Calculations on Ga3AlAsSb3 [P3m1] (-1% uniaxial strain along [11-20]) with r2SCAN yield an a-axis lattice constant of 4.253 Å, a lattice constant c of 14.06 Å, a volumetric mass density of 5.136 g cm⁻³, an average nearest-neighbor distance ⟨dNN⟩ of 2.576 Å, a distance from arsenic to the closest atom in its first coordination shell of 2.473 Å and a maximum first-shell bond length around arsenic of 2.569 Å.
With r2SCAN, we obtain for trigonal Zr₄In₂BN [P3̄m1] an a-axis lattice constant of 3.391 Å, a lattice constant c of 14.98 Å, a volumetric mass density of 6.896 g cm⁻³ and an average nearest-neighbor distance ⟨dNN⟩ of 2.529 Å.